Calculated properties

Within r2SCAN, IrRh5Fe2 (I4/mmm) is found to have a shear modulus G of 131 GPa, a modulus of elasticity in tension of 336 GPa, a Poisson ratio of 0.28, a volumetric mass density of 12.6 g/cc, a B of 255 GPa and a universal elastic anisotropy (AU) of 0.64.
Within r2SCAN, Zr2NiZn (P4/mmm) is found to have a shear modulus G of 39.4 GPa, a modulus of elasticity in tension of 107 GPa, a Poisson ratio of 0.35, a volumetric mass density of 7.31 g/cc, a B of 121 GPa and a universal elastic anisotropy (AU) of 0.32.
Within r2SCAN, CoFeB2 (Amm2) is found to have a shear modulus G of 165 GPa, a modulus of elasticity in tension of 415 GPa, a Poisson ratio of 0.26, a volumetric mass density of 7.27 g/cc, a B of 284 GPa and a universal elastic anisotropy (AU) of 0.27.
Ru4PrAs12 (Im-3) was studied in r2SCAN, where its shear modulus G equals 81.0 GPa, its modulus of elasticity in tension equals 203 GPa, its Poisson ratio equals 0.25, its volumetric mass density equals 7.70 g/cc, its B equals 137 GPa and its universal elastic anisotropy (AU) equals 0.04.
Within r²SCAN+rVV10, WV3Te7Se (R3m) is found to have a shear modulus G of 23.1 GPa, a modulus of elasticity in tension of 57.5 GPa, a Poisson ratio of 0.24, a volumetric mass density of 7.18 g/cc, a B of 31.8 GPa and a universal elastic anisotropy (AU) of 1.9.
Within r2SCAN, In2Yb (P63/mmc) is found to have a shear modulus G of 32.8 GPa, a modulus of elasticity in tension of 80.6 GPa, a Poisson ratio of 0.23, a volumetric mass density of 8.52 g/cc, a B of 48.4 GPa and a universal elastic anisotropy (AU) of 0.38.
Sc5Sb4S (I4/mmm) was studied in r2SCAN, where its shear modulus G equals 44.1 GPa, its modulus of elasticity in tension equals 110 GPa, its Poisson ratio equals 0.25, its volumetric mass density equals 5.15 g/cc, its B equals 73.2 GPa and its universal elastic anisotropy (AU) equals 0.82.
Within r2SCAN, Ni3InSnS2 (R-3m) is found to have a shear modulus G of 42.7 GPa, a modulus of elasticity in tension of 110 GPa, a Poisson ratio of 0.29, a volumetric mass density of 7.01 g/cc, a B of 86.1 GPa and a universal elastic anisotropy (AU) of 0.36.